Computed values

According to r2SCAN, Gd2Ni2Al in Immm has a maximum on-site magnetic moment of 7.20 Bohr magnetons and an abs(P(E_F)) of 17 %.
At the r²SCAN+rVV10 level, La2IrGe2 in C2/m shows a maximum on-site magnetic moment of 0.17 Bohr magnetons, a μ_0M_s of 0.00 T, an abs(P(E_F)) of 0.0 % and an energy advantage of parallel spin alignment over the best alternative arrangement of -4 meV per magnetic atom.
At the r2SCAN level, Dy3Y2Pd2Pb in C2/m (remark: 4f moments left out; the magnetic order is undecided) shows a maximum on-site magnetic moment of 0.09 Bohr magnetons, a μ_0M_s of 0.03 T, an abs(P(E_F)) of 5 % and an energy advantage of parallel spin alignment over the best alternative arrangement of 2 meV per magnetic atom.
At the r²SCAN+rVV10 level, Y2ThTe3 in P-6m2 shows a maximum on-site magnetic moment of 0.03 Bohr magnetons, a μ_0M_s of 0.02 T and an abs(P(E_F)) of 2 %.
According to r2SCAN, Pr2Co2I in P63/mmc (remark: 4f moments left out; the magnetic order is undecided) has a maximum on-site magnetic moment of 1.72 Bohr magnetons, a μ_0M_s of 0.24 T, an abs(P(E_F)) of 33 % and an energy advantage of parallel spin alignment over the best alternative arrangement of 3 meV per magnetic atom.
At the r2SCAN level, SrEuO2 in R-3m (remark: the magnetic order is undecided) shows a maximum on-site magnetic moment of 6.66 Bohr magnetons, a μ_0M_s of 1.22 T, an abs(P(E_F)) of 89 % and an energy advantage of parallel spin alignment over the best alternative arrangement of 2 meV per magnetic atom.
According to r2SCAN, TaAsSeS in R-3m (remark: the magnetic order is undecided) has a maximum on-site magnetic moment of 0.34 Bohr magnetons, a μ_0M_s of 0.09 T, an abs(P(E_F)) of 55 % and an energy advantage of parallel spin alignment over the best alternative arrangement of 0.0 meV per magnetic atom.
At the r2SCAN level, SrRh2 in Fd-3m shows a maximum on-site magnetic moment of 0.26 Bohr magnetons, a μ_0M_s of 0.10 T, an abs(P(E_F)) of 32 % and an energy advantage of parallel spin alignment over the best alternative arrangement of 7 meV per magnetic atom.